First-principles data

crystal, system, functional, remark, result
"Ir(111), with a quarter layer of O in fcc hollows (2×2)", "C atom (in CH3; bonded to 3 H, and to Ir of the surface; one of 2 alike) of reacted GaMe3 (split into CH3Ga (on Ir) and 2 × CH3 (on Ir)), coverage 0.98 per nm²", r2SCAN ΔSCF on r2SCAN+rVV10 geometries, not checked against measurements; other products may be lower, "core-level C 1s binding-energy shift (relative to C bonded to 3 H and Ga in gaseous GaMe3, after adding the adsorbate-free surface's work function) -1.24 eV; initial-state part of the C 1s shift (relative to C bonded to 3 H and Ga in gaseous GaMe3, after adding the adsorbate-free surface's work function) 1.57 eV; final-state (screening) part of the C 1s shift (relative to C bonded to 3 H and Ga in gaseous GaMe3, after adding the adsorbate-free surface's work function) -2.81 eV"
a-SiO2 functionalized with OH at 4.1 groups/nm², "C atom (in C3H6O; bonded to 3 H and C; C-C 1.52 Å) of reacted acetone (inserted into a surface Si-O bond), 0.69 nm⁻² coverage", r2SCAN ΔSCF on r2SCAN+rVV10 geometries, "not checked against measurements; one small patch, and a learned potential made the glass; the surface is metastable, as it has a lower form; other products may be lower", core-level C 1s binding-energy shift (relative to C bonded to 3 H and C in gaseous acetone) -0.35 eV; initial-state part of the C 1s shift (relative to C bonded to 3 H and C in gaseous acetone) 0.66 eV; final-state (screening) part of the C 1s shift (relative to C bonded to 3 H and C in gaseous acetone) -1.01 eV